Computed values

PBEsol gives Sc4AgRh3 (Im-3m) an isotropic aggregate V$_{P}$ of 4.996 km/s, an aggregate shear-wave velocity V$_{S}$ of 2.176 km/s and a Debye characteristic temperature from elastic data of 285.1 K.
PBEsol+D3(BJ) gives lithium antimonide (Fm$\bar{3}$m) (ε$_{biax}$ = +1.6% in the (001) plane) a hole effective mass (harmonic mean over directions) of 0.261 m₀, an E(ε) − E(0) of 1.576 meV atom⁻¹ and a mean in-plane stress σ$_{∥}$ (positive = tensile) of 0.928 GPa.
HSE06 predicts that ScAuO2 (P63/mmc) (on the lattice of ScAgO2) has a computed energy gap of 3.0 eV.
PBEsol gives B$_{2}$NP (P$\bar{4}$m2) (uniaxially strained by +4.5% along [001]) a computed energy gap of 0.4 eV.
PBEsol gives VWGeSi$_{3}$ (P4mm) a computed energy gap of 0.0 eV.
LDA predicts that B20 ruthenium monosilicide has an average volume per atom of 13 Å^3/atom.
PBEsol gives InRh$_{2}$Ti (Fm$\bar{3}$m) (remark: doubtful: the cell is unstable against strain in DFT) an elastic stiffness c11 of 147.2 GPa, an elastic stiffness c12 of 224.3 GPa and an elastic stiffness c44 of 70.89 GPa.
PBEsol gives NaTlO2 (R-3m) (at 3 GPa) an average volume per atom of 13 Å^3/atom.
PBEsol gives cubic lead fluoride (remark: doubtful) an average Grüneisen parameter at room temperature of 2.722. Measurements on it find a Grüneisen parameter of 2.08 (fluorite, thermal expansion data).
PBEsol predicts that ferroelectric sodium nitrite ((010) in-plane biaxial strain of +1%, no out-of-plane cell relaxation) has a computed energy gap of 2.4 eV. Measurements on unstrained NaNO2 (Imm2) find an optical gap of 3.14 eV (single crystal, 298 K, approximate, optical absorption edge).
revTPSS gives SrCaFe4As4 (Cmmm) a density of electronic states g(E) within roughly 0.4 eV on either side of the Fermi level of 0.641 states/eV per atom.
revPBE+D3 predicts that AlSb (F-43m) (-3% uniaxial strain along [110]) has an E(ε) − E(0) of 7.109 meV atom⁻¹ and a uniaxial stress (+ tensile, − compressive) of -2.585 GPa.